| crystal | system | theory | remark | r(Hf_attacked–O_leaving) [angstrom] | distance from the molecule-derived attacking H to the attacked Hf site [angstrom] | distance between the molecule's attacking and transferred hydrogen atoms [angstrom] | distance between the leaving O and the transferred H [angstrom] |
|---|---|---|---|---|---|---|---|
| non-crystalline HfAl₂O₅ | reaction Hf-O + H2 → Hf-H + H-O of one molecule with one Hf-O bond, at one 2.07 Å bond picked for a low product, with the attacked Hf bonded to 7 O, and the leaving O to 2 Al and 1 Hf at angles of 103° and 104° to the bond, with the molecule beside it, before it reacts | r²SCAN+rVV10 | a learned potential made the glass | 2.07 | 2.88 | 0.74 | 2.22 |